DFT results

According to PBEsol, a neutral vacant germanium site (Va_Ge) (site 2 of 2) in Si3CGe2 (P3m1) (relative to the pure elements, supercell of 24 atoms) has a formation energy of 1.60 eV.

At the PBE level, a neutral vacant niobium site (Va_Nb) in TaNbS2Te2 (P-6m2) (relative to the pure elements, supercell of 24 atoms) (remark: doubtful: it includes the strain energy of another functional's geometry) shows a formation energy of 1.63 eV.